DFT results

| crystal | symmetry | system | functional | remark | result |
|---|---|---|---|---|---|
| ScMnSi | - | (100) slab, about 8 Å thick (on the ordered crystal's own axes), with Cr for the outermost Mn | DFT-PBEsol | - | mean density of states in a window of roughly ±0.2 eV centred on E$_F$ 0.873 states/eV per atom; spin polarization around the Fermi energy 6.89 %; largest local magnetic moment (spin contribution) 2.386 μ_B |
| tetragonal Au$_2$Sn | I4/mmm, tetragonal | - | r2SCAN+SOC | doubtful: it includes the strain energy of another functional's geometry | ΔH$_f$ -0.03 eV/atom |
| scheelite-type ScVO4 | I41/a | Zn substituting for Sc, 1 in 10 | DFT (LDA) | doubtful | net μ$_{spin}$ per cell 0.460 μ_B; largest local magnetic moment (spin contribution) 0.021 μ_B |
| monoclinic La$_3$Pd$_4$Zn$_4$ | C2/m, monoclinic | - | BEEF-vdW | - | mean density of states in a window of roughly ±0.4 eV centred on E$_F$ 0.562 states/eV per atom |
| Pd7Te | Fm-3m | neutral Pd-on-Te antisite, 32-atom cell | SG4 | - | mean density of states in a window of roughly ±0.4 eV centred on E$_F$ 1.362 states/eV per atom |
| monoclinic HfZrS$_2$Se$_2$ | C2/m, monoclinic | two-dimensional crystal, 5 layers | rVV10 | - | cleaving energy 0.39 J/m^2 |
| tetragonal Mo$_2$IrCo | P4/mmm, tetragonal | Ni substituting for Co, 1 in 8 | DFT-PBEsol | - | energy of substitution -0.03 eV |
| (11$\bar{2}$0)-oriented trigonal GaAl$_3$N$_3$As surface | P3m1, trigonal | 6.5 Å film | DFT-HSE06 | - | valence band maximum below the vacuum level 4.98 eV |
| PbGaF5 | C2/c | - | DFT-PBEsol | - | computed bandgap energy 4.11 eV |
| orthorhombic Ti$_3$ZnN | Cmcm, orthorhombic | P substituting for N, 1 in 6 | r2SCAN+rVV10 | - | mean density of states in a window of roughly ±0.4 eV centred on E$_F$ 0.636 states/eV per atom |
| monoclinic Sr$_6$Te$_2$SeI$_6$ | C2/m, monoclinic | - | MACE-MPA-0+D3(BJ) (machine-learned potential) | - | incompressibility 21 GPa |
| tetragonal CoNiAu$_2$Sn$_8$ | I4/mmm, tetragonal | - | DFT-PBEsol | - | mean density of states in a window of roughly ±0.4 eV centred on E$_F$ 0.477 states/eV per atom; highest Γ-point phonon frequency of the simulation cell 170.0 1/cm |
| (100)-oriented tetragonal Pt$_2$Sn surface | I4/mmm, tetragonal | 7.8 Å film | DFT-r2SCAN | - | surface energy γ 1.43 J/m^2 |
| monoclinic Pb$_8$Se$_5$Te$_3$ | C2/m, monoclinic | Sb substituting for Te (site 1 of 2), 1 in 9 | PET-MAD-S 1.6 (machine-learned potential) | - | energy of substitution 0.94 eV |
| (11$\bar{2}$0)-oriented rhombohedral BaLaNO surface | R3m, rhombohedral | 7.5 Å film | HISS | - | valence band maximum below the vacuum level 2.79 eV |
| Ta6GaSb | Pm-3 | neutral Ga vacancy, 32-atom cell | DFT-r2SCAN | - | mean density of states in a window of roughly ±0.4 eV centred on E$_F$ 0.954 states/eV per atom |